First-principles data

ordered W0.5Mo0.5O3 [R3m], biaxially strained by -1.5% in the (0001) plane
functional: MS2
remark: doubtful
hole effective mass (harmonic mean over directions): 1.655 m_0

CsRb2AsO4 [I-42m]
functional: DFT-PBEsol
remark: doubtful
hole effective mass (harmonic mean over directions): 3.566 m_0

Nb2Fe3Sn2 [R3m]
functional: DFT-r2SCAN
hole effective mass (harmonic mean over directions): 1.041 m_0

Ce2HfO6 [P-3m1]
functional: LAK
hole effective mass (harmonic mean over directions): 1.970 m_0

Y3InS6 [Cmc21], -1.5% uniaxial strain along [100]
functional: DFT-r2SCAN
hole effective mass (harmonic mean over directions): 0.644 m_0
elastic strain energy: 2.085 meV/atom
uniaxial normal stress (compression negative): -1.838 GPa

SnSiO4 [P312], +1.5% biaxial strain in the (0001) plane
functional: SCAN+rVV10
remark: doubtful
hole effective mass (harmonic mean over directions): 4.275 m_0

Sr2Nb2O7 [Cmc21], -2% strain applied along the [100] axis
functional: DFT-PBEsol
hole effective mass (harmonic mean over directions): 1.923 m_0
elastic strain energy: 4.045 meV/atom
uniaxial normal stress (compression negative): -4.494 GPa

LiSr2AuO4 [P4/mmm]
functional: WC
hole effective mass (harmonic mean over directions): 1.286 m_0

SrSnSe2 [Cm]
functional: DFT-PBEsol
remark: doubtful: the gap is so narrow that the bands may be inverted
hole effective mass (harmonic mean over directions): 0.114 m_0

Cu2CdO4 [I41/a]
functional: DFT-PBEsol
remark: doubtful: the gap is so narrow that the bands may be inverted
hole effective mass (harmonic mean over directions): 3.017 m_0

Sr3As2 [Fdd2]
functional: DFT-PBEsol
remark: doubtful
hole effective mass (harmonic mean over directions): 1.542 m_0

hexagonal BaF2, under an applied pressure of 16 GPa
functional: DFT (LDA)
hole effective mass (harmonic mean over directions): 1.763 m_0

CsK2TlCl4 [P2/m], +1.5% biaxial strain in the (010) plane, other dimensions held
functional: DFT-r2SCAN
hole effective mass (harmonic mean over directions): 1.982 m_0
median energy of optical transitions: 9.431 eV
elastic strain energy: 1.473 meV/atom
⟨σ_∥⟩ (tension positive): 0.596 GPa

NiTa2Cl12 [P-1], under uniaxial strain of -3.6% in the [100] direction, other dimensions fixed
functional: rVV10
remark: doubtful
hole effective mass (harmonic mean over directions): 3.538 m_0

MgHg3Se2Te2 [Cmm2]
functional: DFT-r2SCAN
remark: doubtful: the gap is so narrow that the bands may be inverted
hole effective mass (harmonic mean over directions): 0.108 m_0

γ-glycine (C2H5NO2), under an applied pressure of 1 GPa
functional: rVV10
remark: doubtful
hole effective mass (harmonic mean over directions): 5.086 m_0

CS2 [P42/mnm]
functional: r2SCAN+D3(BJ)
remark: doubtful
hole effective mass (harmonic mean over directions): 0.983 m_0

Ag2ZnI4 [Aem2]
functional: GFN1-xTB (tight binding)
remark: doubtful
hole effective mass (harmonic mean over directions): 1.105 m_0

SrRuTeO6 [P-31c]
functional: DFT-r2SCAN
hole effective mass (harmonic mean over directions): 2.142 m_0
highest spin magnetic moment among all atomic sites: 1.531 μB
relative energy vs. P312 ordering: -0.130 meV/atom

Pb2MgZn3S6 [Pm], using the Cd2MgZn3S6 cell parameters
functional: GLLB-SC
hole effective mass (harmonic mean over directions): 0.633 m_0

PbMgS2 [P3m1], under an applied pressure of 8 GPa
functional: DFT-r2SCAN
hole effective mass (harmonic mean over directions): 0.531 m_0

Cs2AgBiCl6 double perovskite [Fm-3m], -2.25% biaxial strain in (001), no Poisson relaxation
functional: GLLB-SC
hole effective mass (harmonic mean over directions): 0.450 m_0

Zr4Rh4SbAs3 [P-43m], -2.25% uniaxial strain along [001], other dimensions held
functional: DFT-r2SCAN
hole effective mass (harmonic mean over directions): 0.351 m_0
elastic strain energy: 7.559 meV/atom
uniaxial normal stress (compression negative): -5.564 GPa

ordered Hf0.5Ti0.5S2 [C2/m]
functional: r2SCAN+D3(BJ)
hole effective mass (harmonic mean over directions): 0.649 m_0

CdGa2S2Se2 [P1]
functional: r2SCAN+rVV10
hole effective mass (harmonic mean over directions): 0.476 m_0

MgTiO3 [P4mm], on the lattice of MgHfO3
functional: LDA+U
remark: doubtful
hole effective mass (harmonic mean over directions): 1.716 m_0

MgI2, atomically thin sheet
functional: DFT-r2SCAN
hole effective mass (harmonic mean over directions): 0.641 m_0

Au2SiSe3 [Cmc21]
functional: WC
hole effective mass (harmonic mean over directions): 0.774 m_0

Cd5ZnS5Se [Cm]
functional: DFT-PBEsol
hole effective mass (harmonic mean over directions): 0.312 m_0

KYbBr3 [Pm-3m], biaxially strained by -0.75% in the (111) plane
functional: GAM
remark: doubtful
hole effective mass (harmonic mean over directions): 1.466 m_0

gamma-MgH2 [Pbcn], -0.8% strain applied along the [010] axis
functional: DFT-PBEsol
hole effective mass (harmonic mean over directions): 1.053 m_0
elastic strain energy: 0.171 meV/atom
uniaxial normal stress (compression negative): -0.573 GPa

ordered GaTe0.5S0.5 [R3m], -3% strain applied along the [1-100] axis
functional: HSE06+D3
remark: doubtful
hole effective mass (harmonic mean over directions): 0.259 m_0